Computed values

1. rutile MgF2 (P42/mnm), Ge on Mg's site: DD-RSH-CAM distance from the Ge atom to its nearest neighbour, F (charge +2) 1.77 Å, displacement of the Ge atom from the lattice site (charge +2) 0.00 Å, distance from the Ge atom to its nearest neighbour, F (charge 0) 2.16 Å, displacement of the Ge atom from the lattice site (charge 0) 0.00 Å, distance from the Ge atom to its nearest neighbour, F (charge -1) 2.21 Å, displacement of the Ge atom from the lattice site (charge -1) 0.02 Å
2. CaF2 (Fm-3m), Ge on Ca's site: r²SCAN distance from the Ge atom to its nearest neighbour, F (charge +2) 1.80 Å, displacement of the Ge atom from the lattice site (charge +2) 0.40 Å, distance from the Ge atom to its nearest neighbour, F (charge -1) 2.19 Å, displacement of the Ge atom from the lattice site (charge -1) 0.79 Å, distance from the Ge atom to its nearest neighbour, F (charge -2) 2.32 Å, displacement of the Ge atom from the lattice site (charge -2) 0.55 Å